bimolecular gas-phase exchange HfF4 + SnCl4 → HfClF3 + SnCl3F; ωB97X-D3(BJ); length of the reacting Hf–F bond in the first reactant: 1.90 Å; Hf-F Mayer BO (reacting bond, reactant 1): 0.98; Hirshfeld charge of Hf in the first reactant: 1.07 e; r(Sn-Cl) for the reacting bond of reactant 2: 2.28 Å; Mayer bond order of the reacting Sn-Cl bond in the second reactant: 1.04; Hirshfeld charge on Sn in the second reactant: 0.56 e
glassy Ga2O3, Ga atom (bonded to 5 O; 3.15 Å from the defect) at an O vacancy holding one H (charge -1; as H on metal; the missing O was bonded to 3 Ga; nearest metals Ga at 1.9 Å, Ga at 2.0 Å, Ga at 2.2 Å, Ga at 3.0 Å and Ga at 3.2 Å); r²SCAN (remark: not checked against measurements; a learned potential made the glass; metals trap two of the electrons; without the cell's charged background, about 0.2 eV higher per unit of positive charge; with the core hole its sign may differ); initial-state Ga 1s core-level shift (CLS) from the mean Ga binding energy in the defect-free film: -0.17 eV; initial-state Ga 1s core-level binding energy shift relative to the same atom in the defect-free structure: 0.10 eV
Al impurity diffusion in bulk bcc-Mo; GGA-PBEsol (remark: the same calculation in r2SCAN missed its lab check); Em of the substitutional Al–Mo vacancy pair: 1.38 eV
GaN(10-10), with one NH2 on each top Ga and one H on each top N, band of the bend of NH bonded to Ga and Si (the lower in wavenumber of 2 such; one mode per cell) at the reacting site after the step N-H* + SiMe3(NMe2) → N-SiMe3* + HNMe2, 1.0 nm² cell; GGA-PBEsol (remark: not checked against measurements; another conformer than in r2SCAN+rVV10; the product may have lower forms); infrared band strength per cell for out-of-plane polarisation: 3.6 km/mol